- ordered In0.1Ga0.1Al0.8As [P1], neutral vacant As site (Va_As) (site 8 of 10), cell size N_atoms = 40: DFT (PBEsol) (remark: doubtful) total spin moment per cell 0.311 μ_B, largest local spin magnetic moment μ$_{spin}$ 0.023 μ_B
- BiSb3Te6 [Cm], Si substituting for Sb (site 3 of 3), 1 in 9: PBE0 (remark: doubtful) total spin moment per cell 0.000 μ_B, largest local spin magnetic moment μ$_{spin}$ 0.000 μ_B
- Zn6S2SeTe3 [P3m1], neutral Zn vacancy (site 3 of 6), 36-atom cell: DFT (PBEsol) (remark: doubtful: the moment doesn't fit the electron count, so bands are partly filled on this k-mesh) total spin moment per cell 0.505 μ_B, largest local spin magnetic moment μ$_{spin}$ 0.030 μ_B
- NiO [R-3m], neutral O interstitial, 28-atom cell: DFT (PBE) total spin moment per cell 0.001 μ_B, largest local spin magnetic moment μ$_{spin}$ 1.316 μ_B